Simulation summary

Calculations on ordered KCdW0.75Mo0.25Te2Cl3 (R3) with r²SCAN with spin-orbit coupling yield a VBM spin splitting (r2SCAN) of 415 meV, a spin splitting at the bottom of the conduction band with the r2SCAN meta-GGA of 29 meV and a valence-band-edge valley splitting calculated with r²SCAN of 415 meV.